Simulation summary

When the reaction OH* + MeSO3H → O3SMe* + H2O (surface group's replacement) on hydroxylated rutile SnO2(110) (4.7 terminal OH nm⁻², 4.7 bridging OH nm⁻²) (1.29 nm² surface cell) is calculated with transition-state theory on HSE06-D3(BJ)//r2SCAN+rVV10 (remark: not checked against measurements; sensitive to the slab's thickness), the log10 of the rate of crossing the barrier in s⁻¹ (from the gas at 1 Torr, per free site, 200 °C) is 3.8, the log10 of the rate of crossing the barrier in s⁻¹ (from the gas at 1 Torr, per free site, 300 °C) is 3.1, the log10 of the rate of crossing the barrier in s⁻¹ (from the gas at 1 Torr, per free site, 400 °C) is 2.6, the log10 of the rate constant of crossing the barrier in s⁻¹ (from an intermediate, 100 °C) is 3.2, the log10 of the rate constant of crossing the barrier in s⁻¹ (from an intermediate, 200 °C) is 5.2 and the log10 of the rate constant of crossing the barrier in s⁻¹ (from an intermediate, 300 °C) is 6.5.